First-principles data

Calculations on AcGa2BO6 (C2/c, no. 15) with DFT-r2SCAN yield a calculated least direct gap with spin-orbit coupling of 3.79 eV.
Calculations on Na2CeCuF8 (P-1) with r²SCAN shifted to the HSE06 gap yield a refractive index at 589 nm (at 42° from a) of 1.53, a refractive index at 589 nm (at 45° from b) of 1.58 and a refractive index at 589 nm (at 15° from c) of 1.70.
Calculations on NaIBr (C2/m, no. 12) with DFT-HSE06 yield a calculated least direct gap of 2.23 eV, a calculated band gap with spin-orbit coupling of 2.15 eV and a calculated least direct gap with spin-orbit coupling of 2.17 eV.
Calculations on C8H16Cl2CuHg2N8 (P-1, no. 2) with r²SCAN+rVV10 yield a hole mass (along [1−10]) of 5.2 m_e.
With r²SCAN+rVV10, we obtain for Am4OBr6 (P63mc, no. 186) a field gradient Vzz (O) of 0.64 ×10²¹ V/m², a field gradient's asymmetry (O) of 0.00, a quadrupole coupling size (O) of 0.395 MHz and a highest NQR line (O) of 0.119 MHz.
Calculations on LaCeHgO2 (I4mm) with DFT-r2SCAN yield an interband ε2 (3 eV) of 2.5 and an interband ε2 (5 eV) of 6.2.
Calculations on Ac2BrF5 (Immm, no. 71) with r²SCAN + spin-orbit coupling yield a valence spin splitting of 0.00 meV, a valence spin splitting coefficient α of 0.00 eV Å, a conduction spin splitting of 0.00 meV and a conduction spin splitting coefficient α of 0.00 eV Å.
Calculations on LaMg2CuAu4 (R-3m, no. 166) with DFT-r2SCAN yield a states at the Fermi level of 0.42 per eV per atom.